Simulation summary

r2SCAN+rVV10 run on Mo(110) (clean surface), reaction C6H13* → C6H12 + H* at a full inhibitor layer of hexanethiol (bound by HexSH → C6H13* + S* + ½ H2; 2.6 per nm²), surface cell area 1.54 nm² (remark: this method missed its lab check on layers' densities and losses) finished: ΔE‡ = 0.31 eV, energy change of reaction, with the products still adsorbed = 0.06 eV, energy change of reaction, with the gaseous product released from the surface = 1.35 eV, product desorption energy = 1.29 eV
HSE06-D3(BJ)//r2SCAN+rVV10 with a ωB97M-V cluster correction run on H/Si(110) surface, H-covered everywhere but the reaction site, reaction GeH4(g) → GeH3* + H* (dissociative adsorption) at two bonded surface atoms (bare Ge and bare Ge), 1.25 nm² supercell (remark: r2SCAN+rVV10 missed its lab check on barriers) finished: activation barrier relative to the adsorbed state = 0.92 eV, transition-state energy relative to the separated reactants = 0.52 eV, Ea,rev = 2.49 eV, overall kinetic barrier (largest cumulative energy climb between any state and a later one) = 0.92 eV
rev-vdW-DF2//r2SCAN+rVV10 run on H/Si(110) surface, H-covered everywhere but the reaction site, reaction GeCl2(g) → GeCl2* (addition to dangling bonds; the Ge atom bridges the two sites) at two bonded surface atoms (bare Si and bare Si), 1.25 nm² supercell (remark: r2SCAN+rVV10 missed its lab check on barriers; a barrierless path may exist; a lower path may exist) finished: activation barrier relative to the adsorbed state = 0.14 eV, transition-state energy relative to the separated reactants = -0.74 eV, Ea,rev = 0.39 eV
HSE06-D3(BJ)//r2SCAN+rVV10 with a CCSD(T) cluster correction run on α-cristobalite SiO2(101) with 4.9 single silanols per nm², etch step (*O)3Si(SH) + HCl(g) → (*O)3SiCl + H2S(g) (HCl replacing SH), 1.63 nm² cell (remark: r2SCAN+rVV10 missed its lab check on barriers; a higher saddle may lie on the way; a lower path may exist; the saddle covers only a later part of the step) finished: activation barrier relative to the adsorbed reactants = 1.31 eV, transition-state energy relative to the separated reactants = 1.04 eV, max(E_later − E_earlier) over all pairs of states on the reaction pathway, desorption included = 1.35 eV
HSE06-D3(BJ)//r2SCAN+rVV10 run on adsorbate-free β-Si₃N₄(0001), reaction Hf(NMe2)3* → Hf(NMe2)2* + NMe2* (further dissociation; following Hf(NMe2)4 → Hf(NMe2)3* + NMe2*; the grafted Hf is bonded to one N of the surface), 1.50 nm² supercell (remark: not checked against measurements; a lower path may exist; other bonds change too) finished: activation barrier relative to the start of the reaction pathway = 3.85 eV, Ea,rev = 2.54 eV, overall kinetic barrier (largest cumulative energy climb between any state and a later one) = 3.85 eV
RPBE//r2SCAN+rVV10 run on clean Ge(001)-2×1, reaction PH3(g) → PH2* + H* (dissociative adsorption; PH2 goes to the Ge atom and H to the P atom) at the two atoms of one dimer (bare Ge and bare P), 2.56 nm² cell (remark: r2SCAN+rVV10 missed its lab check on barriers; the adsorbed state is at another site) finished: activation barrier relative to the adsorbed state = 0.98 eV
r2SCAN+rVV10 run on Ge(110), with one H on each top Ge atom, etch step (*Ge)(*GeH)GeF2 + HF(g) + H2O(g) → (*Ge)GeF3 + *GeH2 + H2O(g) (HF breaking the Ge-Ge chain bond, with H2O as the proton's relay; once the site has reacted with 1 HF), 1.36 nm² cell (remark: this method missed its lab check on barriers) finished: activation barrier relative to the adsorbed reactants = 1.58 eV, transition-state energy relative to the separated reactants = 0.60 eV, Ea,rev (from adsorbed products) = 0.86 eV
r2SCAN+rVV10 run on a-TiO₂ (4.1 OH/nm²), reaction OH* + AcOH → OAc* + H2O (AcOH = acetic acid), surface cell area 1.46 nm² (remark: this method missed its lab check on barriers; one patch of a glass that a learned potential made) finished: activation energy from the adsorbed state = 0.19 eV, transition-state energy relative to the separated reactants = -1.16 eV
optB88-vdW//r2SCAN+rVV10 run on pristine TiN(100), reaction [C5H7O2]* + Mo(MeCp)(CO)2(NO) → [C5H7O2]Mo(MeCp)(CO)(NO)* + CO (Mo(MeCp)(CO)2(NO) = dicarbonyl(methylcyclopentadienyl)(nitrosyl)molybdenum) at a full inhibitor layer of acetylacetone (enol) (bound by Hacac → C5H7O2* + ½ H2; 3.4 per nm²), surface cell area 1.78 nm² (remark: not checked against measurements; from a constrained structure, not a true saddle; its electronic state is in doubt) finished: activation energy from the adsorbed state = 4.01 eV
r2SCAN+rVV10 run on aminated monoclinic HfO2(001), with 3.8 bridging NH2 and 3.8 bridging OH per nm², reaction N-H* + SiMe3(NMe2) → N-SiMe3* + HNMe2 (SiMe3(NMe2) = (dimethylamino)trimethylsilane), 1.06 nm² cell (remark: this method missed its lab check on barriers; a lower path may exist; the slab has a lower form) finished: activation energy from the adsorbed state = 1.54 eV, transition-state energy relative to the separated reactants = 0.82 eV
r2SCAN+rVV10 run on amorphous Al2O3 with 7.2 F per nm², ligand transfer F* + AlCl(CH3)2 → Cl* + AlF(CH3)2, which hands Cl to a top Al atom (originally bonded to 2 O and 2 F), 1.11 nm² cell (remark: this method missed its lab check on barriers; a higher saddle may lie on the way; one patch of a glass that a learned potential made; the surface is metastable, as it has a lower form) finished: activation barrier relative to the adsorbed state = 0.80 eV, transition-state energy relative to the separated reactants = -1.18 eV, reverse activation barrier relative to the adsorbed products = 0.07 eV, largest cumulative energy rise from any state to a later one on the reaction and desorption pathway = 2.00 eV
rev-vdW-DF2//r2SCAN+rVV10 run on Si(001)-(2×1) with spectator H adatoms and a single Sb atom in the closest equivalent top-layer site without a direct bond to the reaction site, reaction Si2H6(g) → SiH3* + SiH3* (dissociative adsorption) at the two atoms of one dimer (bare Si and bare Si), Sb site unoccupied by H, 2.36 nm² periodic cell (remark: r2SCAN+rVV10 missed its lab check on barriers) finished: activation barrier relative to the adsorbed state = 0.52 eV, transition-state energy relative to the separated reactants = 0.07 eV, Ea,rev = 2.58 eV, overall kinetic barrier (largest cumulative energy climb between any state and a later one) = 0.52 eV